First-principles data

Compound & Case & Theory & Remark & Result \\
\hline
β-Si3N4(0001) with 6.0 NH2 and 6.0 NH per nm² & Cl atom (in C2H6ClSi; bonded to Si; accepting an H bond from N) of the adsorbed product of the step N-H* + SiMe3Cl → N-SiMe2Cl* + CH4, coverage 0.67 per nm² & r²SCAN ΔSCF on r²SCAN+rVV10 geometries & not checked against measurements; the product may have lower forms & core-level Cl 2p3/2 binding-energy shift (relative to Cl bonded to Si in gaseous SiMe3Cl) -1.56 eV; initial-state part of the Cl 2p3/2 shift (relative to Cl bonded to Si in gaseous SiMe3Cl) -0.50 eV; final-state (screening) part of the Cl 2p3/2 shift (relative to Cl bonded to Si in gaseous SiMe3Cl) -1.06 eV \\
clean Mo(110) & Cl atom (bonded to Al, and to 2 Mo of the surface) of intact adsorbed AlCl3, coverage 0.89 per nm² & r²SCAN ΔSCF on r²SCAN+rVV10 geometries & not checked against measurements; at best metastable, as a reacted form is lower & core-level Cl 2p3/2 binding-energy shift (relative to Cl bonded to Al in gaseous AlCl3, after adding the adsorbate-free surface's work function) -2.48 eV; initial-state part of the Cl 2p3/2 shift (relative to Cl bonded to Al in gaseous AlCl3, after adding the adsorbate-free surface's work function) 0.73 eV; final-state (screening) part of the Cl 2p3/2 shift (relative to Cl bonded to Al in gaseous AlCl3, after adding the adsorbate-free surface's work function) -3.21 eV \\
bare, unpassivated (110) RuAl & Cl atom (bonded to Ta, and to Ru of the surface; one of 4 alike) of intact adsorbed TaCl5, coverage 1.00 per nm² & RPBE ΔSCF on r²SCAN+rVV10 geometries & not checked against measurements; at best metastable, as a reacted form is lower & core-level Cl 2p3/2 binding-energy shift (relative to Cl bonded to Ta in gaseous TaCl5, 2.32 Å from its heavy neighbour, after adding the adsorbate-free surface's work function) -2.06 eV \\
amorphous Al$_2$O$_3$ with 7.2 F atoms/nm² & Cl atom (bonded to Al of the surface) of reacted BCl3 (split into BCl2 (on O) and Cl (on Al)), coverage 0.90 per nm² & PBEsol ΔSCF on r²SCAN+rVV10 geometries & not checked against measurements; one small patch, and a learned potential made the glass; the surface is metastable, as it has a lower form; other products may be lower & core-level Cl 2p3/2 binding-energy shift (relative to Cl bonded to B in gaseous BCl3) -1.51 eV \\
bare TiO$_2$ anatase (101) surface & Cl atom (bonded to Ti of the surface; one of 2 alike) of the adsorbed product of the step HfCl3* → HfCl2* + Cl* (earlier: HfCl4 dissociates at its bond to Cl), coverage 0.86 per nm² & HSE06 ΔSCF on r²SCAN+rVV10 geometries & not checked against measurements; the product may have lower forms & core-level Cl 2p3/2 binding-energy shift (relative to Cl bonded to Hf in gaseous HfCl4) -3.08 eV \\
hydroxylated monoclinic ZrO2(-111), with 4.5 bridging OH per nm² & Cl atom (bonded to Zr of the surface; accepting 2 H bonds from O) of reacted SiMe3Cl (split into C3H9Si (on O) and Cl (on Zr)), coverage 0.75 per nm² & PBEsol ΔSCF on r²SCAN+rVV10 geometries & not checked against measurements; other products may be lower & core-level Cl 2p3/2 binding-energy shift (relative to Cl bonded to Si in gaseous SiMe3Cl) -2.61 eV \\
clean Ru(0001) & Cl atom (bonded to W, and to Ru of the surface; one of 2 alike) of intact adsorbed WCl5, coverage 0.99 per nm² & r²SCAN ΔSCF on r²SCAN+rVV10 geometries & not checked against measurements; at best metastable, as a reacted form is lower & core-level Cl 2p3/2 binding-energy shift (relative to Cl bonded to H in gaseous HCl, after adding the adsorbate-free surface's work function) -3.49 eV; initial-state part of the Cl 2p3/2 shift (relative to Cl bonded to H in gaseous HCl, after adding the adsorbate-free surface's work function) 0.82 eV; final-state (screening) part of the Cl 2p3/2 shift (relative to Cl bonded to H in gaseous HCl, after adding the adsorbate-free surface's work function) -4.31 eV \\
clean W(110) & Cl atom (bonded to Mo, and to 2 W of the surface) of intact adsorbed MoO2Cl2, coverage 0.88 per nm² & r²SCAN ΔSCF on r²SCAN+rVV10 geometries & not checked against measurements; partly dissociated, with a bond stretched by over 18%; at best metastable, as a reacted form is lower & core-level Cl 2p3/2 binding-energy shift (relative to Cl bonded to Mo in gaseous MoO2Cl2, after adding the adsorbate-free surface's work function) -2.58 eV; initial-state part of the Cl 2p3/2 shift (relative to Cl bonded to Mo in gaseous MoO2Cl2, after adding the adsorbate-free surface's work function) 0.19 eV; final-state (screening) part of the Cl 2p3/2 shift (relative to Cl bonded to Mo in gaseous MoO2Cl2, after adding the adsorbate-free surface's work function) -2.77 eV \\
bare, unpassivated (100) TiN & Cl atom (bonded to Ti of the surface) of reacted SiHCl3 (split into Cl2HSi (on Ti) and Cl (on Ti)), coverage 0.86 per nm² & r²SCAN ΔSCF on r²SCAN+rVV10 geometries & not checked against measurements; other products may be lower & core-level Cl 2p3/2 binding-energy shift (relative to Cl bonded to Si in gaseous SiHCl3, after adding the adsorbate-free surface's work function) -5.86 eV; initial-state part of the Cl 2p3/2 shift (relative to Cl bonded to Si in gaseous SiHCl3, after adding the adsorbate-free surface's work function) -3.23 eV; final-state (screening) part of the Cl 2p3/2 shift (relative to Cl bonded to Si in gaseous SiHCl3, after adding the adsorbate-free surface's work function) -2.63 eV \\
Si(100)-(2×1), with one H on each dimer atom & Cl atom (bonded to Si of the surface) of reacted PCl3 (split into Cl2P (on Si) and Cl (on Si)), coverage 0.85 per nm² & PBEsol ΔSCF on r²SCAN+rVV10 geometries & not checked against measurements; other products may be lower & core-level Cl 2p3/2 binding-energy shift (relative to Cl bonded to P in gaseous PCl3) -2.48 eV \\
am-SiO$_2$ with a surface OH concentration of 4.1 per nm² & Cl atom (in ClSi; bonded to Si) of the adsorbed product of the step O-H* + (O)2SiCl2* → (O)3SiCl* + HCl (earlier: SiCl4 binds at O-H and loses Cl as HCl, then the grafted group loses Cl as HCl to another O-H), coverage 0.69 per nm² & r²SCAN ΔSCF on r²SCAN+rVV10 geometries & not checked against measurements; one small patch, and a learned potential made the glass; the surface is metastable, as it has a lower form; the product may have lower forms & core-level Cl 2p3/2 binding-energy shift (relative to Cl bonded to Si in gaseous SiCl4) -0.93 eV; initial-state part of the Cl 2p3/2 shift (relative to Cl bonded to Si in gaseous SiCl4) -0.44 eV; final-state (screening) part of the Cl 2p3/2 shift (relative to Cl bonded to Si in gaseous SiCl4) -0.49 eV \\
pristine CoSi$_2$(111) terminated by a complete Si–Co–Si triple layer & Cl atom (bonded to Zr, and to Si of the surface; one of 2 alike) of intact adsorbed ZrCl4, coverage 0.91 per nm² & r²SCAN ΔSCF on r²SCAN+rVV10 geometries & not checked against measurements; at best metastable, as a reacted form is lower & core-level Cl 2p3/2 binding-energy shift (relative to Cl bonded to Zr in gaseous ZrCl4, after adding the adsorbate-free surface's work function) -1.95 eV; initial-state part of the Cl 2p3/2 shift (relative to Cl bonded to Zr in gaseous ZrCl4, after adding the adsorbate-free surface's work function) 0.66 eV; final-state (screening) part of the Cl 2p3/2 shift (relative to Cl bonded to Zr in gaseous ZrCl4, after adding the adsorbate-free surface's work function) -2.61 eV \\
am-HfO$_2$ with a surface OH concentration of 6.7 per nm² & Cl atom (bonded to Si, and to Hf of the surface) of intact adsorbed SiMe3Cl, coverage 0.84 per nm² & PBEsol ΔSCF on r²SCAN+rVV10 geometries & not checked against measurements; one small patch, and a learned potential made the glass & core-level Cl 2p3/2 binding-energy shift (relative to Cl bonded to Si in gaseous SiMe3Cl) -0.76 eV \\
am-InGaZnO$_4$ with a surface OH concentration of 6.9 per nm² & Cl atom (bonded to Zn, and to Zn of the surface) of intact adsorbed ZnCl2, coverage 0.86 per nm² & PBEsol ΔSCF on r²SCAN+rVV10 geometries & not checked against measurements; one small patch, and a learned potential made the glass; the surface is metastable, as it has a lower form; a bond of the surface opens & core-level Cl 2p3/2 binding-energy shift (relative to Cl bonded to Zn in gaseous ZnCl2) -2.26 eV \\
bare AlN(10-10) & Cl atom (in CH3AlCl; bonded to Al, and to Al of the surface) of reacted AlMe2Cl (split into CH3AlCl (on Al and N) and CH3 (on Al)), coverage 1.08 per nm² & r²SCAN ΔSCF on r²SCAN+rVV10 geometries & not checked against measurements; other products may be lower & core-level Cl 2p3/2 binding-energy shift (relative to Cl bonded to Al in gaseous AlMe2Cl) -0.62 eV; initial-state part of the Cl 2p3/2 shift (relative to Cl bonded to Al in gaseous AlMe2Cl) 1.00 eV; final-state (screening) part of the Cl 2p3/2 shift (relative to Cl bonded to Al in gaseous AlMe2Cl) -1.62 eV \\
clean Ir(111) & Cl atom (bonded to 3 Ir of the surface; one of 2 alike) of the adsorbed product of the step TiCl3* → TiCl2* + Cl* (earlier: TiCl4 dissociates at its bond to Cl), coverage 0.98 per nm² & r²SCAN ΔSCF on r²SCAN+rVV10 geometries & not checked against measurements; the product may have lower forms & core-level Cl 2p3/2 binding-energy shift (relative to Cl bonded to Ti in gaseous TiCl4, after adding the adsorbate-free surface's work function) -1.76 eV; initial-state part of the Cl 2p3/2 shift (relative to Cl bonded to Ti in gaseous TiCl4, after adding the adsorbate-free surface's work function) 1.37 eV; final-state (screening) part of the Cl 2p3/2 shift (relative to Cl bonded to Ti in gaseous TiCl4, after adding the adsorbate-free surface's work function) -3.13 eV \\
clean Rh(111) & Cl atom (in CH3Cl2Si; bonded to Si, and to Rh of the surface; one of 2 alike) of reacted SiMeCl3 (split into CH3Cl2Si (on Rh) and Cl (on Rh)), coverage 1.01 per nm² & r²SCAN ΔSCF on r²SCAN+rVV10 geometries & not checked against measurements; other products may be lower & core-level Cl 2p3/2 binding-energy shift (relative to Cl bonded to Si in gaseous SiMeCl3, after adding the adsorbate-free surface's work function) -2.08 eV; initial-state part of the Cl 2p3/2 shift (relative to Cl bonded to Si in gaseous SiMeCl3, after adding the adsorbate-free surface's work function) 0.80 eV; final-state (screening) part of the Cl 2p3/2 shift (relative to Cl bonded to Si in gaseous SiMeCl3, after adding the adsorbate-free surface's work function) -2.88 eV \\
bare (001) surface of C54-TiSi$_2$ & Cl atom (bonded to Al, and to Ti of the surface; one of 3 alike) of intact adsorbed AlCl3, coverage 0.64 per nm² & PBEsol ΔSCF on r²SCAN+rVV10 geometries & not checked against measurements; the thin slab distorts; the surface is metastable, as it has a lower form; at best metastable, as a reacted form is lower; a bond of the surface opens & core-level Cl 2p3/2 binding-energy shift (relative to Cl bonded to Al in gaseous AlCl3, after adding the adsorbate-free surface's work function) -3.30 eV \\
bare, unpassivated NiSi(010) (space group No. 62, Pnma setting, b shortest) & Cl atom (bonded to Zr, and to 2 Ni of the surface) of intact adsorbed ZrCl4, coverage 0.89 per nm² & r²SCAN ΔSCF on r²SCAN+rVV10 geometries & not checked against measurements; the thin slab distorts; the surface is metastable, as it has a lower form; a bond of the surface opens & core-level Cl 2p3/2 binding-energy shift (relative to Cl bonded to Zr in gaseous ZrCl4, after adding the adsorbate-free surface's work function) -2.08 eV; initial-state part of the Cl 2p3/2 shift (relative to Cl bonded to Zr in gaseous ZrCl4, after adding the adsorbate-free surface's work function) 0.57 eV; final-state (screening) part of the Cl 2p3/2 shift (relative to Cl bonded to Zr in gaseous ZrCl4, after adding the adsorbate-free surface's work function) -2.65 eV \\
fluorinated MgO(111), with 13.1 bridging F per nm² & Cl atom (bonded to Al; one of 3 alike) of intact adsorbed AlCl3, coverage 1.09 per nm² & PBEsol ΔSCF on r²SCAN+rVV10 geometries & not checked against measurements & core-level Cl 2p3/2 binding-energy shift (relative to Cl bonded to Al in gaseous AlCl3) -2.04 eV \\
bare GaN(10-10) & Cl atom (in Cl2MoO2; bonded to Mo) of reacted MoO2Cl2 (split into ClMoO2 (on Ga and N) and Cl (on Ga)), coverage 1.01 per nm² & PBEsol ΔSCF on r²SCAN+rVV10 geometries & not checked against measurements; other products may be lower; less sure, as electrons probably drifted into a level that the hole pulls down & core-level Cl 2p3/2 binding-energy shift (relative to Cl bonded to Mo in gaseous MoO2Cl2) -2.45 eV \\
bare, unpassivated (111) Cu$_2$O & Cl atom (in Cl3Hf; bonded to Hf) of the adsorbed product of the step HfCl4 → HfCl3* + Cl*, coverage 0.81 per nm² & HSE06 ΔSCF on r²SCAN+rVV10 geometries & not checked against measurements; another termination may be more stable; the surface is metastable, as it has a lower form; the product may have lower forms; less sure, as electrons probably drifted into a level that the hole pulls down & core-level Cl 2p3/2 binding-energy shift (relative to Cl bonded to Hf in gaseous HfCl4) -2.61 eV \\